First-principles data

EAM (force field) run on trigonal NiAl8MoTiTa (space group P3m1) (remark: doubtful: it relaxed to a cell whose proportions differ from the given one's by over 8%) finished: polycrystalline shear modulus in the Voigt-Reuss-Hill approximation = 29.70 GPa, isotropic Young's modulus in the Voigt–Reuss–Hill (VRH) scheme = 80.96 GPa, c11 = 134.1 GPa, c12 = 74.90 GPa, c13 = 80.18 GPa, c33 = 149.3 GPa
HISS+SOC run on monoclinic Sn2BaO3 (space group C2/c), (110) facet, 5.0 Å film finished: E_vac − E_CBM = 2.6 eV
r²SCAN run on tetragonal IrV8 (space group I4/mmm), (100) facet, 17.8 Å film finished: mean nearest-neighbour distance = 2.518 angstrom, slab thickness d between the centres of the outermost atoms = 16.41 angstrom, minimum interatomic distance = 2.368 angstrom
HSE06 run on monoclinic Sn5SrTe6 (space group C2/m), (010) facet, 13.5 Å film finished: ionization potential (IP) = 5.0 eV